1. B8 aluminum arsenide, substitutional tellurium on the arsenic site (TeAs), 1 in every 18 substituted: HSE03 (remark: doubtful) mean density of states in a window of roughly ±0.4 eV centred on EF 0.107 states/eV per atom
2. CoCr2Se4 (C2/m), (001) surface, 16.3 Å film: SOGGA mean density of states in a window of roughly ±0.2 eV centred on EF 0.679 states/eV per atom, spin polarization near the Fermi level 31.65 %, largest on-site spin moment 2.979 Bohr magnetons
3. HfIrCuAl intermetallic (No. 216), (110) surface, film thickness 11.0 Å: r2SCAN work function 4.18 eV
4. MgAgF4 (P21/c), (001) surface, 8.1 Å film: PBEsol work function 6.93 eV
5. SnSSe, neutral sulfur-on-selenium antisite (SSe) in a sheet, simulation box of 24 atoms: LDA valence band maximum below the vacuum level 6.52 eV
6. Sr₂AuAl₇ intermetallic (No. 99), neutral aluminum vacancy (VAl) (site 4 of 5), 40-atom supercell, referenced to the pure elements: r2SCAN defect formation enthalpy ΔHf 1.66 eV
7. BaGa₃Al intermetallic (No. 107): WC mean density of states in a window of roughly ±0.2 eV centred on EF 0.293 states/eV per atom
8. KNa₂BO₃ (No. 59), substitutional strontium on the sodium site (SrNa), 1 in every 8 substituted: LDA (remark: doubtful) total spin magnetic moment of the cell 0.004 Bohr magnetons, largest on-site spin moment 0.001 Bohr magnetons
9. Cd4ZnSeTe4 (I-4m2), In substituting for Cd (next to 4 Te), 1 in 20: r2SCAN calculated largest energy gap near the Fermi level 0.969 eV, calculated occupied-unoccupied gap 0.000 eV
10. Y₄GaTeSe₂ (No. 10), neutral gallium-on-tellurium antisite (GaTe), 32-atom supercell, referenced to the pure elements: r2SCAN defect formation enthalpy ΔHf 1.90 eV
11. Ti2CO (I41/amd), N substituting for C, 1 in 8: PBEsol energy of substitution -1.60 eV
12. uranium iridium silicide (UIr₂Si₂) (No. 129), (100) surface, film thickness 4.1 Å: r2SCAN (remark: not the ground state) net magnetization 0.47 μB per atom
13. TiNb (P4/mmm), (110) surface, 14.5 Å film: r2SCAN avg. NN distance rNN 2.779 angstrom, slab thickness between the outermost nuclei 12.26 angstrom, minimum distance between any two atoms 2.724 angstrom
14. vanadium iron sulfide (V₂FeS₄) (No. 12): LDA (VWN) mean density of states in a window of roughly ±0.4 eV centred on EF 0.900 states/eV per atom, spin polarization near the Fermi level -17.74 %, largest on-site spin moment 2.352 Bohr magnetons
15. aluminum selenide (No. 44), (110) surface, film thickness 7.3 Å: r2SCAN calculated bandgap 2.90 eV; vs lab value: bulk Al2Se3 (defect wurtzite, P63mc): band gap 3.1 eV (300 K)
16. HfTa2NbC4 (R3m): r2SCAN cell volume per atom 11.5 Å^3/atom
17. yttrium scandium aluminum nitride (YSc₂Al₃N₆) (No. 10): PBEsol cell volume per atom 10.8 Å^3/atom
18. TaRhCoZn intermetallic (No. 216), (110) surface, film thickness 4.2 Å: HSE06 (remark: doubtful) work function 4.46 eV
19. W3Mo13 (Amm2), neutral Mo vacancy (site 2 of 7), 32-atom cell, Mo-rich: r2SCAN+SOC (remark: doubtful: it includes the strain energy of another functional's geometry) defect formation enthalpy ΔHf 3.19 eV
20. Sr₂Cu₄Ga₃Sn intermetallic (No. 115): r2SCAN lattice parameter a 4.363 angstrom, unit-cell parameter c 10.27 angstrom
21. ZrTiAs2Te2 (Imm2), (100) surface, 3.6 Å film: r2SCAN CBM depth below vacuum 4.42 eV
22. In₈Al intermetallic (No. 139), (100) surface, film thickness 20.3 Å: HSE06 calculated bandgap 0.00 eV
23. ZrNb2N (P4/nmm), (100) surface, 6.6 Å film: r2SCAN+SOC surface energy γ 2.49 J m⁻²
24. SrMg₆Zn₄ intermetallic (No. 187), neutral magnesium vacancy (VMg) (11-fold site), 33-atom supercell, referenced to the pure elements: optB88-vdW (remark: doubtful: it includes the strain energy of another functional's geometry) defect formation enthalpy ΔHf 1.34 eV
25. VSe5 (Cmcm): MS-B86bl net magnetization 0.17 μB per atom
26. Mg₂Pd₉In intermetallic (No. 123), substitutional silver on the indium site (AgIn), 1 in every 4 substituted: PBEsol mean density of states in a window of roughly ±0.4 eV centred on EF 0.842 states/eV per atom
27. K2PtTe2 (Immm): MS-PBEl (remark: doubtful) me* 0.40 m0
28. francium potassium chloride (FrKCl₂) (No. 166), (112̄0) surface, film thickness 9.3 Å: r2SCAN surface energy γ 0.22 J m⁻²
29. Ba3MnNb2O9 (P-3m1), neutral O vacancy (next to 2 Nb), 30-atom cell, from the pure elements: PBEsol defect formation enthalpy ΔHf 5.83 eV
30. HfTiAsP (P-6m2), Si substituting for As (next to 6 Hf), 12.5% Si: PBEsol mean density of states in a window of roughly ±0.4 eV centred on EF 0.360 states/eV per atom
31. hafnium zirconium titanium nitride (Hf₄Zr₂TiN₇) (No. 160): PBEsol mean density of states in a window of roughly ±0.4 eV centred on EF 0.330 states/eV per atom
32. Ga3Al2N2P3 (I-4m2), (100) surface, 5.4 Å film: r2SCAN+D3(BJ) (remark: doubtful: the cells may differ in a second way, such as a distortion that only some of them made, so their differences needn't come from the stated change) surface energy γ 1.25 J m⁻²